According to DD-PBE0 on HSE06 geometries, Ti on Si's site next to interstitial N in 4H-SiC (P63mc) (4H polytype, charge +2, spin 1/2, on the quasi-cubic site of Si, about Cs symmetry) has a net spin on all the C atoms of 0.34 electrons, a net spin on all the N atoms of 0.49 electrons, a net spin on all the Si atoms of 0.17 electrons and a net spin on all the Ti atoms of 0.00 electrons.